Calculated properties

r²SCAN gives Zn:Hf₀.₅Zr₀.₅O₂ in the antipolar Pbca phase, 9.38 cation% Zn, with compensating V_O on 4.69% of O sites (fully relaxed, single Zr₁₅Hf₁₄Zn₃O₆₁ SQS) (remark: not checked against measurements) a relative energy with respect to the ferroelectric Pca2_1 phase of -9.1 meV per formula unit. HSE06 + Boltzmann transport with a constant mean free path gives Ru₉Sb₈Zn₇ (Fm3̄m) (after r2SCAN structural relaxation) (remark: not checked against measurements) a transverse orbital magnetoresistance Δρ/ρ at Bλ = 100 T nm (averaged over three axes) of 1.2 %, a transverse orbital magnetoresistance Δρ/ρ at Bλ = 1000 T nm (averaged over three axes) of 59 %, an orbital LMR at B × MFP = 100 T nm (mean of three axes) of 1.1 % and an orbital LMR at B × MFP = 1000 T nm (mean of three axes) of 35 %. HSE06 at r2SCAN's lattice gives the Ga_Si–Hᵢ complex in 4H-CSi (4H polytype, charge 0, C1 symmetry, local vibrational mode: the 3rd highest of 3, a bend or wag of H across its bond to C, in a phonon gap) (remark: its lab check passed, but had no case like this) a harmonic wavenumber ν̃ of 669 1/cm. HSE06 predicts that a Si atom (bonded to 3 Si at 2.37 to 2.42 Å; 0.0 Å from the defect's centre; 0.2 Å into the Si from the interface) at a Si dangling bond (backed by three Si) (charge -1; 0.2 Å into the Si from the interface) in a stack of HfSiO4 on Si(001) (remark: one small model of the interface) has a q_Si (IAO, ground state) of -0.30 e. transition-state theory on r2SCAN+rVV10 gives the etch step *WBr2 + *Br → WBr3(g) (the W is an adatom, and takes Br from the terrace) on W(110) with 0.9 Br/nm² on the terrace (simulation cell with a 1.13 nm² cross-section parallel to the surface) (remark: not checked against measurements; the products lie above the transition state) a log10 of the first-order rate constant k (s⁻¹) for crossing the barrier at 25 °C of -11.7, a log10 of the first-order rate constant k (s⁻¹) for crossing the barrier at 250 °C of -1.2 and a log10 of the first-order rate constant k (s⁻¹) for crossing the barrier at 600 °C of 4.3. CCSD(T)//ωB97X-D3(BJ) predicts that the gas-phase reaction HCl + Si(OSiH3)3 → H + SiCl(OSiH3)3 (second reactant: a molecular model of an E′ centre, which is a threefold Si with an unpaired electron; surface modeled: silica) (remark: not checked against measurements) has a molar reaction enthalpy ΔrH at T = 298 K of -68.6 kJ/mol. r²SCAN gives an O atom (bonded to 1 In and 3 Ga; 3.57 Å from the defect) at an O vacancy holding two H (charge 0; as two H on metals; the missing O was bonded to 3 In and 1 Zn; nearest metals Zn at 1.9 Å, In at 2.2 Å, In at 2.2 Å, In at 2.3 Å and Ga at 3.1 Å) in amorphous InGaZnO4 (cooled at 3 K/ps) (remark: such values missed their lab check; a learned potential made the glass) a nuclear quadrupole coupling constant C_Q of ¹⁷O of -2.92 MHz and a ηQ of 0.26. transition-state theory on HSE06-D3(BJ)//r2SCAN+rVV10 gives the reaction O-H* + HfCp2Me2 → O-Hf(C5H5)Me2* + CpH (HfCp2Me2 = bis(cyclopentadienyl)dimethylhafnium) on a-Ta₂O₅ slab with 4.7 surface OH per nm² (surface cell area 1.27 nm², p = 10 Pa) (remark: r2SCAN+rVV10 missed its lab check on sticking probabilities; one patch of a glass that a learned potential made; the slab has a lower form; with estimated vibrations) a log10 of the net rate per site in s⁻¹ at 150 °C, ignoring competing reactions of -4.6, a log10 of the net rate per site in s⁻¹ at 250 °C, ignoring competing reactions of -2.1, a log10 of the net rate per site in s⁻¹ at 350 °C, ignoring competing reactions of -2.0 and a log10 of the net rate per site in s⁻¹ at 450 °C, ignoring competing reactions of -2.1. harmonic transition-state theory on RPBE//rev-vdW-DF2 gives H transfer from N₂H₄* to hfac* to form Hhfac* and NH₂NH* on the Ir(111) surface (Hhfac: hexafluoroacetylacetone (enol), hfac: hexafluoroacetylacetonate) (remark: a lower minimum lies just before the saddle) a log10(kf/s⁻¹) at 200 °C, per site at unit coverages of 12.4, a log10(kf/s⁻¹) at 300 °C, per site at unit coverages of 12.3 and a log10(kf/s⁻¹) at 400 °C, per site at unit coverages of 12.2. PBE0-D3(BJ)//ωB97X-D3(BJ) gives gaseous WBr4 (name: tungsten tetrabromide) (remark: the singlet is spin-contaminated, so the true gap is probably about twice this) a singlet–triplet electronic energy gap (ES − ET) of 0.32 eV. r2SCAN + SOC predicts that Ca3Ag2Al7 (R-3m) (r2SCAN structure) has an average carrier speed at the Fermi level of 7.29 ×10⁵ m/s. r2SCAN+rVV10 gives pyrrole adsorbed on TiN(111), with a full layer of O in the places of the next N (intact molecule, surface coverage 1.08 nm^-2) (remark: an idealized termination; a bond of the surface opens) a closest bonding distance of adsorbate C to surface Ti of 2.34 Å, a largest C-C bond length change, adsorbed minus free molecule of 0.021 Å, a largest Δd(C-N) on adsorption of -0.013 Å and a largest Δd(N-H) on adsorption of 0.010 Å. PBE0-D3(BJ) on r2SCAN+rVV10 geometries predicts that the reaction Al-N + HF → Al-F + H-N of one molecule with one Al-N bond in AlN with an amorphous structure (single representative site, r(Al–N) = 1.9 Å, 4 N on the attacked Al, 4 Al on the leaving N, angles to the bond 112°/116°/121°) (remark: a learned potential made the glass) has a calculated Γ-point band gap of the cell before the molecule is introduced of 4.45 eV. RPBE on rescaled r2SCAN geometries predicts that a Nᵢ center in Pd (Fm3̄m) (preferred site, N chemical potential from N₂(g)) (remark: the same calculation in r2SCAN missed its lab check on heats of solution; run without spin, though r2SCAN would give the crystal moments) has a dissolution energy neglecting zero-point vibrations of 1.66 eV and an E_sol incl. r2SCAN ZPE of 1.69 eV. a collision-limit estimate on ωB97M-V//PBE0-D3(BJ) predicts that the gas-phase reaction AlCl3(SMe2) → AlCl3 + Me2S (remark: not checked against measurements) has a log10 of an upper bound on the high-pressure rate constant in s⁻¹ at 200 °C of 4.6, a log10 of an upper bound on the high-pressure rate constant in s⁻¹ at 300 °C of 6.9 and a log10 of an upper bound on the high-pressure rate constant in s⁻¹ at 400 °C of 8.6. rev-vdW-DF2 on r2SCAN+rVV10 geometries gives the reaction Si-N + NH3 → Si-NH2 + H-N of one molecule with one Si-N bond in amorphous SiBCN with 8% H (modelled as Si28B24N54C8H10) (lowest found in a search over such bonds) (remark: barely checked against measurements; the glass is a bond-switching model; this glass's gap and easiest reactions may be those of defects; probably about 0.2 eV too low, to judge by coupled cluster on molecules) a TS energy (relative to the isolated molecule and bare glass) of -0.59 eV.